Calculated properties

- Ca6Pt2In (Immm): r2SCAN 44 component of the elastic stiffness tensor in Voigt notation 18.8 GPa, 55 component of the elastic stiffness tensor in Voigt notation 17.8 GPa, 66 component of the elastic stiffness tensor in Voigt notation 21.8 GPa
- BaSr3Ca8 (Cm): r2SCAN 11 component of the elastic stiffness tensor in Voigt notation 21.2 GPa, 12 component of the elastic stiffness tensor in Voigt notation 12.1 GPa, 13 component of the elastic stiffness tensor in Voigt notation 11.8 GPa, 22 component of the elastic stiffness tensor in Voigt notation 29.0 GPa, 23 component of the elastic stiffness tensor in Voigt notation 2.0 GPa, 33 component of the elastic stiffness tensor in Voigt notation 31.0 GPa